Q: What does DFT (PBEsol) give for tetragonal Zn2GaAl2 (I4/mmm, No. 139)?
A: The ΔHf is 0.1 eV atom⁻¹.

Task: estimate the SevenNet-0 (machine-learned potential) result for rock-salt BaO (Fm-3m) (+2.4% uniaxial strain along [001]).
Answer: cell volume per atom 22 Å3/atom

Q: What does HISS give for HfV2S4Se2 (P-3m1) (on the lattice of HfZr2S4Se2)?
A: The net spin moment is 0.3 Bohr magnetons per atom.

Task: estimate the DFT (PBEsol) result for hexagonal LaSH (P-6m2, No. 187).
Answer: cell volume per atom 18 Å3/atom